First-principles data

With r²SCAN ΔSCF on HSE06+D3(BJ) geometries, we obtain for an S atom (bonded to 1 O at 1.51 Å and 3 Mo at 2.36 to 2.40 Å; 1.5 Å from the defect's centre; 1.4 Å into the monolayer MoS2 from the interface) at an O dangling bond (backed by two Al) (charge +1; 0.1 Å into the amorphous Al2O3 from the interface) in a stack of a-Al2O3/1L-MoS2 heterostructure (remark: atoms' shifts narrowly missed their lab check; one small model of the interface; includes a wider rearrangement of the stack; atoms move off their sites; the defect has rebonded away from its first site) a core-level S 2p binding-energy shift (relative to the mean line inside the monolayer MoS2 without the defect) of 2.80 eV.